NH₂/NH-terminated amorphous Si₃N₄ (4.3 NH₂/nm², 4.3 NH/nm²), RuO4 adsorbed on a full inhibitor layer of octylphosphonic acid (bound by OctPO3H2 + NH2* → PC8H18O3* + NH3; 4.3 per nm²), less one molecule per cell,, 1.16 nm² surface unit cell / r²SCAN+rVV10 (remark: not checked against measurements; one patch of a glass that a learned potential made; the reference layer relaxed to a lower form; the slab has a lower form) / molecular adsorption energy (negative if bound): -0.41 eV